Calculated properties

Crystal	System	Functional	Remark	Core-level C 1s binding-energy shift (relative to C bonded to 3 C and Hf in gaseous Hf(MeCp)2Me(OMe)) [eV]	Initial-state part of the C 1s shift (relative to C bonded to 3 C and Hf in gaseous Hf(MeCp)2Me(OMe)) [eV]	Final-state (screening) part of the C 1s shift (relative to C bonded to 3 C and Hf in gaseous Hf(MeCp)2Me(OMe)) [eV]
(101) surface of α-cristobalite SiO2 with a single-silanol density of 4.9 nm⁻²	C atom (in C13H17HfO4; bonded to O and 3 C) of the adsorbed product of the step O-Hf(MeCp)2(OMe)* + O3 → O-Hf(MeCp)(OMe)(MeCpO3)* (earlier: Hf(MeCp)2Me(OMe) binds at O-H and loses Me as CH4), adsorption density 0.61 nm⁻²	r²SCAN ΔSCF on r²SCAN+rVV10 geometries	not checked against measurements; the product may have lower forms	2.13	2.35	-0.22